Calculated properties

Calculations on the oxygen-hafnium pair (Oᵢ–Hf_Si) in β-silicon nitride (net spin 1 μB at charge -1 and 0 μB at charge -2, in a metastable form at charge -1) with HISS (remark: one charge is never the lowest (negative U); such barriers missed their lab check, and real ones can be far lower) yield a classical electron trapping barrier from configuration-coordinate potential energy curves, defect charge -1 before capture of 2.31 eV, a non-radiative electron-capture barrier by Marcus theory, starting from charge state -1 of 2.47 eV and a Marcus-theory energy barrier to hole capture, initial charge -2 of 0.49 eV.
Calculations on rhodium substituting for titanium (Rh_Ti) in rutile titanium dioxide (net spin 2 μB at charge +1 and 1 μB at charge 0, in a metastable form at charge +1 and 0) with DD-r2SCAN (remark: depends on the cell's size; such barriers missed their lab check, and real ones can be far lower) yield a classical electron trapping barrier from configuration-coordinate potential energy curves, defect charge +1 before capture of 1.24 eV and a non-radiative electron-capture barrier by Marcus theory, starting from charge state +1 of 1.32 eV.
With HSE06, we obtain for the vacancy-phosphorus pair (V_C–P_Si) in 4H-silicon carbide (on the hexagonal site of Si and the quasi-cubic site of C, net spin 1 μB at charge 0 and 0 μB at charge -1) (remark: such barriers missed their lab check, and real ones can be far lower) a classical electron trapping barrier from configuration-coordinate potential energy curves, defect charge 0 before capture of 0.03 eV, a non-radiative electron-capture barrier by Marcus theory, starting from charge state 0 of 0.02 eV and a Marcus-theory energy barrier to hole capture, initial charge -1 of 1.59 eV.
With DD-r2SCAN, we obtain for N on O's site in rhombohedral LaAlO3 [R-3c] (net spin 1 μB at charge 0 and 0 μB at charge -1) (remark: such barriers missed their lab check, and real ones can be far lower) a classical electron trapping barrier from configuration-coordinate potential energy curves, defect charge 0 before capture of 1.50 eV, a non-radiative electron-capture barrier by Marcus theory, starting from charge state 0 of 1.58 eV and a Marcus-theory energy barrier to hole capture, initial charge -1 of 0.47 eV.
Calculations on iron substituting for boron (Fe_B) in c-boron nitride (net spin 0 μB at charge +1 and 1 μB at charge 0, in a metastable form at charge 0) with DD-r2SCAN (remark: a lower electronic state was found; such barriers missed their lab check, and real ones can be far lower) yield a classical thermal barrier for hole capture from the 1D configuration-coordinate model, starting charge state 0 of 1.29 eV and a Marcus-theory energy barrier to hole capture, initial charge 0 of 1.00 eV.
With HSE06, we obtain for the hydrogen-nitrogen pair (Hᵢ–N_O) in c-indium oxide (net spin 0 μB at charge +2 and 1 μB at charge +1, in a metastable form at charge +2) (remark: one charge is never the lowest (negative U); a lower electronic state was found; one vibration describes it poorly; the host also self-traps holes; such barriers missed their lab check, and real ones can be far lower) a classical thermal barrier for hole capture from the 1D configuration-coordinate model, starting charge state +1 of 0.38 eV.
Calculations on ruthenium substituting for zinc (Ru_Zn) in wurtzite zinc oxide (net spin 4 μB at charge +2 and 5 μB at charge +1, in a metastable form at charge +2) with DD-r2SCAN (remark: a lower electronic state was found; one vibration describes it poorly; such barriers missed their lab check, and real ones can be far lower) yield a classical electron trapping barrier from configuration-coordinate potential energy curves, defect charge +2 before capture of 0.00 eV, a non-radiative electron-capture barrier by Marcus theory, starting from charge state +2 of 0.00 eV, a classical thermal barrier for hole capture from the 1D configuration-coordinate model, starting charge state +1 of 0.07 eV and a Marcus-theory energy barrier to hole capture, initial charge +1 of 0.04 eV.
Calculations on the vacancy-nitrogen pair (V_O–N_O) in baddeleyite-type hafnium oxide (on the O site with 4 Hf neighbours at a mean 2.20 Å and the O site with 3 Hf neighbours at a mean 2.08 Å, net spin 1 μB at charge +2 and 0 μB at charge +1, in a metastable form at charge +2) with HSE06 (remark: one charge is never the lowest (negative U); the host also self-traps holes; such barriers missed their lab check, and real ones can be far lower) yield a classical thermal barrier for hole capture from the 1D configuration-coordinate model, starting charge state +1 of 0.02 eV and a Marcus-theory energy barrier to hole capture, initial charge +1 of 0.03 eV.
With r2SCAN, we obtain for the vacancy-iron pair (V_Ga–Fe_Ga) in wurtzite gallium nitride (net spin 6 μB at charge -2 and 5 μB at charge -3, in a metastable form at charge -3) (remark: the spin is unsure; a lower electronic state was found; such barriers missed their lab check, and real ones can be far lower) a classical electron trapping barrier from configuration-coordinate potential energy curves, defect charge -2 before capture of 0.01 eV, a non-radiative electron-capture barrier by Marcus theory, starting from charge state -2 of 0.03 eV and a Marcus-theory energy barrier to hole capture, initial charge -3 of 1.01 eV.
With HISS, we obtain for the hydrogen-vacancy pair (Hᵢ–V_Ga) in monoclinic gallium oxide (on the Ga site with 4 O neighbours at a mean 1.84 Å, net spin 2 μB at charge +2 and 1 μB at charge +1) (remark: the same atoms are lower as another defect; the carrier changes its orbital on the way; one vibration describes it poorly; such barriers missed their lab check, and real ones can be far lower) a classical electron trapping barrier from configuration-coordinate potential energy curves, defect charge +2 before capture of 0.17 eV and a non-radiative electron-capture barrier by Marcus theory, starting from charge state +2 of 0.24 eV.
With r2SCAN, we obtain for the oxygen-nitrogen pair (Oᵢ–Nᵢ) in diamond cubic silicon [Fd3̄m] (net spin 0 μB at charge +1 and 1 μB at charge 0) (remark: one charge is never the lowest (negative U); one vibration describes it poorly; from an extrapolated curve; such barriers missed their lab check, and real ones can be far lower) a classical electron trapping barrier from configuration-coordinate potential energy curves, defect charge +1 before capture of 0.19 eV.
Calculations on the vacancy-germanium pair (V_O–Ge_Si) in alpha-quartz silica (net spin 0 μB at charge 0 and 1 μB at charge -1) with HSE06 (remark: the same atoms are lower as another defect; from an extrapolated curve; such barriers missed their lab check, and real ones can be far lower) yield a classical electron trapping barrier from configuration-coordinate potential energy curves, defect charge 0 before capture of 0.18 eV and a non-radiative electron-capture barrier by Marcus theory, starting from charge state 0 of 0.16 eV.
Calculations on W on Hf's site next to interstitial H in HfZrO4 [Pc] (net spin 1 μB at charge -2 and 0 μB at charge -3, in a metastable form at charge -2) with HSE06 (remark: such barriers missed their lab check, and real ones can be far lower) yield a classical electron trapping barrier from configuration-coordinate potential energy curves, defect charge -2 before capture of 0.00 eV and a non-radiative electron-capture barrier by Marcus theory, starting from charge state -2 of 0.00 eV.
Calculations on interstitial hydrogen (Hᵢ) in zinc-blende ZnSe (net spin 0 μB at charge +1 and 1 μB at charge 0) with DD-r2SCAN (remark: a lower electronic state was found; one charge is never the lowest (negative U); one vibration describes it poorly; such barriers missed their lab check, and real ones can be far lower) yield a classical thermal barrier for hole capture from the 1D configuration-coordinate model, starting charge state 0 of 0.14 eV.
Calculations on manganese substituting for silicon (Mn_Si) in sinoite (disilicon dinitride oxide) (net spin 3 μB at charge 0 and 4 μB at charge -1) with HSE06 (remark: from an extrapolated curve; such barriers missed their lab check, and real ones can be far lower) yield a classical thermal barrier for hole capture from the 1D configuration-coordinate model, starting charge state -1 of 0.48 eV.
Calculations on mercury substituting for tin (Hg_Sn) in rutile tin dioxide [P4₂/mnm] (net spin 1 μB at charge -1 and 0 μB at charge -2) with DD-r2SCAN (remark: such barriers missed their lab check, and real ones can be far lower) yield a classical electron trapping barrier from configuration-coordinate potential energy curves, defect charge -1 before capture of 0.05 eV, a non-radiative electron-capture barrier by Marcus theory, starting from charge state -1 of 0.07 eV and a Marcus-theory energy barrier to hole capture, initial charge -2 of 0.93 eV.
With DD-r2SCAN, we obtain for cobalt substituting for yttrium (Co_Y) in bixbyite yttrium oxide (on the Y site with 6 O neighbours at a mean 2.28 Å, net spin 4 μB at charge 0 and 3 μB at charge -1) (remark: a real capture probably passes through an excited state; such barriers missed their lab check, and real ones can be far lower) a classical electron trapping barrier from configuration-coordinate potential energy curves, defect charge 0 before capture of 1.74 eV and a non-radiative electron-capture barrier by Marcus theory, starting from charge state 0 of 1.63 eV.
With HSE06, we obtain for the zinc-nitrogen pair (Zn_Ga–N_O) in IGZO [P2/m] (with its cations ordered, on the O site with 1 Ga + 3 In neighbours at a mean 2.15 Å, net spin 1 μB at charge +3 and 2 μB at charge +2, in a metastable form at charge +2) (remark: it has rearranged away from the named sites; an unsure charge correction; from an extrapolated curve; such barriers missed their lab check, and real ones can be far lower) a classical electron trapping barrier from configuration-coordinate potential energy curves, defect charge +3 before capture of 0.14 eV, a non-radiative electron-capture barrier by Marcus theory, starting from charge state +3 of 0.16 eV and a Marcus-theory energy barrier to hole capture, initial charge +2 of 0.84 eV.
With HISS, we obtain for nickel substituting for gallium (Ni_Ga) in cubic gallium antimonide (net spin 2 μB at charge -1 and 1 μB at charge -2) (remark: such barriers missed their lab check, and real ones can be far lower) a classical electron trapping barrier from configuration-coordinate potential energy curves, defect charge -1 before capture of 0.29 eV, a non-radiative electron-capture barrier by Marcus theory, starting from charge state -1 of 0.19 eV and a Marcus-theory energy barrier to hole capture, initial charge -2 of 0.56 eV.
With r2SCAN, we obtain for mercury substituting for titanium (Hg_Ti) in antiferrodistortive strontium titanate (net spin 1 μB at charge -1 and 0 μB at charge -2) (remark: one charge is never the lowest (negative U); the carrier changes its orbital on the way; depends on the cell's size; may include a distortion of the host itself; such barriers missed their lab check, and real ones can be far lower) a classical electron trapping barrier from configuration-coordinate potential energy curves, defect charge -1 before capture of 0.34 eV, a non-radiative electron-capture barrier by Marcus theory, starting from charge state -1 of 0.23 eV and a Marcus-theory energy barrier to hole capture, initial charge -2 of 0.01 eV.
With r2SCAN, we obtain for a gallium-on-phosphorus antisite defect (Ga_P) in zinc-blende gallium phosphide (net spin 1 μB at charge -1 and 0 μB at charge -2) (remark: from an extrapolated curve; such barriers missed their lab check, and real ones can be far lower) a classical thermal barrier for hole capture from the 1D configuration-coordinate model, starting charge state -2 of 0.96 eV.
Calculations on the oxygen self-interstitial (Oᵢ) in monoclinic zirconia [P2₁/c] (net spin 1 μB at charge -1 and 0 μB at charge -2) with r2SCAN (remark: one charge is never the lowest (negative U); such barriers missed their lab check, and real ones can be far lower) yield a classical electron trapping barrier from configuration-coordinate potential energy curves, defect charge -1 before capture of 0.18 eV.
With HSE06, we obtain for As on Ge's site next to C on Ge's site in diamond-cubic Ge [Fd-3m] (net spin 1 μB at charge 0 and 0 μB at charge -1) (remark: the pair isn't bound at some charges; from an extrapolated curve; such barriers missed their lab check, and real ones can be far lower) a classical electron trapping barrier from configuration-coordinate potential energy curves, defect charge 0 before capture of 0.01 eV and a classical thermal barrier for hole capture from the 1D configuration-coordinate model, starting charge state -1 of 0.47 eV.
Calculations on P on Si's site next to a vacancy of Ge in zinc-blende SiGe [F-43m] (an ordered alloy, net spin 0 μB at charge -1 and 1 μB at charge -2) with HISS (remark: the same atoms are lower as another defect; a lower electronic state was found; such barriers missed their lab check, and real ones can be far lower) yield a classical electron trapping barrier from configuration-coordinate potential energy curves, defect charge -1 before capture of 0.01 eV, a non-radiative electron-capture barrier by Marcus theory, starting from charge state -1 of 0.01 eV and a Marcus-theory energy barrier to hole capture, initial charge -2 of 1.32 eV.